Simulation summary

## AgTe2Cl (space group P21/c)
r2SCAN+rVV10 results
formation energy: -0.34 eV/atom

## Pm3DyO6 (space group R-3, no. 148)
DFT (r2SCAN) results
nearest neighbours (Dy–O): 2.25 Å
nearest neighbours (Pm–O): 2.31 Å

## Tl2CuHgCl6 (space group C2/m, no. 12)
r2SCAN+rVV10 results
electron effective mass: 4.40 m_e

## Li2S5O16 (space group C2/c)
DFT (r2SCAN) results
electrons per atom (filled shells, S 3p): 1.3
band centre from the valence band top (filled shells, S 3p): -6.41 eV
electrons per atom (filled shells, O 2p): 4.7
band centre from the valence band top (filled shells, O 2p): -3.14 eV